r2SCAN meta-GGA predicts that Nd2ReC2 [Pnma] has a heat of formation of -0.40 eV/atom.

r2SCAN meta-GGA gives Cu9Be4AuSi4B2S20 [I-4] a heat of formation of -0.63 eV/atom.